DFT results

Crystal, Space group, System, Theory, Remark, Result
Pt-Pd compound PtPd5, "P-6m2, No. 187", "Fe on the Pd site (site 2 of 3), 1 out of 45", r2SCAN, doubtful, substitution energy E_sub -1.67 eV
A15 Nb3Sn, Pm-3n, -, PBEsol, -, density of states N(E) averaged over approximately EF ± 0.4 eV 1.159 states/eV per atom